Calculated properties

MoN [Pnma], Cl trapped at a vacancy of Mo, Cl next to 5 Mo and 6 N, host N displaced off the lattice sites
functional: r²SCAN+rVV10 on rescaled r²SCAN geometries
remark: not checked against measurements; the small cell strains the interstitial, raising its energy
ZPE-uncorrected E_bind(Cl_i–vacancy) with attraction taken as positive: 2.17 eV
Cl–vacancy binding energy (relative to interstitial Cl, positive for attraction, with r2SCAN ZPE correction): 2.17 eV